Simulation summary

## Na4AuIBrCl (space group P2/m, monoclinic), under uniaxial strain of -0.8% in the [001] direction
r²SCAN results
energy relative to the unstrained cell: 0.153 meV/atom
uniaxial stress, positive in tension: -0.226 GPa

## RhSbSe (space group P2_13, cubic)
r2SCAN+SOC results
formation energy: -0.63 eV per atom

## AlB2-type NbB2
BLYP results
remark: without LO-TO splitting
highest zone-center phonon frequency: 729 cm⁻¹

## W2Ru5Ir (space group Amm2)
PBEsol results
elastic Debye temperature: 488.6 K

## Si4SnGe3 (space group P1, triclinic)
PET-OMAD-S (machine-learned potential) results
highest zone-centre vibration of the computed cell: 478.9 cm⁻¹
energy of mixing from SiGe and SiSn in the C2/c structure: 14.63 meV/atom

## MnSnTaS6 (space group P3m1, trigonal)
rVV10 results
density of states within about 0.2 eV of the Fermi level: 0.345 states/eV per atom
spin polarisation near the Fermi level: -32.70 %
shear modulus (Hill average): 24.49 GPa
Young's modulus (Hill average): 61.47 GPa
elastic constant C11: 135.9 GPa
elastic constant C12: 32.97 GPa

## Rb2CdF2I2 (space group I4/mmm, tetragonal)
r²SCAN results
static dielectric constant: 7.6

## Be2SnGeSb2As2 (space group C2)
PET-OMAD-S (machine-learned potential) results
formation energy: -0.03 eV per atom

## InGa6N5As2 (space group R3m, rhombohedral)
r²SCAN results
density of states within about 0.4 eV of the Fermi level: 0.103 states/eV per atom

## MnFe2ZnN (space group P4/mmm, tetragonal), biaxial ε∥ = +1%, (110) plane
PBEsol+SOC results
net magnetic moment: 1.37 μB per atom

## Ca3Tl3SeS2Cl3 (space group Cm, monoclinic)
rVV10 results
volume: 28.6 Å³ per atom

## Ga2TeS (space group P6_3mc, hexagonal)
vdW-DF3-opt1 results
calculated band gap: 0.64 eV

## MoS2 (space group R-3m, rhombohedral), fixed HfS2 cell
PBEsol+DMFT results
calculated band gap: 0.00 eV

## zircon ScVO4
r²SCAN results
lowest optical phonon at the zone centre (negative if imaginary): 104.5 cm⁻¹

## InGa2AlAs4 (space group P3m1, trigonal)
GFN1-xTB (tight binding) results
remark: without LO-TO splitting
highest zone-center phonon frequency: 335 cm⁻¹

## SrMgPdZn (space group R3m)
MACE-MPA-0 (machine-learned potential) results
elastic constant C44: 12.20 GPa
Poisson's ratio (Hill average): 0.290
longitudinal speed of sound in a polycrystal: 3.344 km/s
transverse speed of sound in a polycrystal: 1.818 km/s
elastic Debye temperature: 205.8 K

## InGa3PAs3 (space group Pmm2)
r²SCAN results
calculated band gap: 0.84 eV

## Mo5WCo2 (space group P-4m2)
SevenNet-0 (machine-learned potential) results
bulk modulus: 283 GPa

## WRuCu2 (space group Ama2, orthorhombic)
SevenNet-l3i5 (machine-learned potential) results
bulk modulus: 231 GPa

## SnTiO3 (space group P2_1/m, monoclinic)
PBEsol results
static dielectric constant: 26.9

## LuScAs2O8 (space group I-4m2, tetragonal)
TASK results
remark: doubtful
hole mass (harmonic mean over directions): 3.841 m_e

## ScAlPAs (space group R3m), +1% biaxial strain in the (11-20) plane
B1WC results
calculated smallest direct gap: 2.239 eV

## SrCdAgSn2 (space group I-4m2, tetragonal)
HSE06 results
density of states within about 0.2 eV of the Fermi level: 0.189 states/eV per atom

## Y4Hf3ZrAs4 (space group C2/m, monoclinic)
HISS results
volume: 21.9 Å³ per atom